Computed values

Q: What does ωB97M-V//ωB97X-D3(BJ) give for the gas-phase dissociation COF2⁺ → FCO⁺ + F (remark: not checked against measurements)?
A: The 0 K dissociation energy is 1.75 eV.

Task: estimate the r²SCAN result for the C interstitial (C_{i}) in diamond-cubic Ge (Fd-3m) (at the measured lattice, charge +1, C2v symmetry, local vibrational mode: the highest of 2, mainly a stretch of Ge-C).
Answer: ¹²C→¹³C isotope shift of the harmonic frequency for the defect's C atom -26.5 cm⁻¹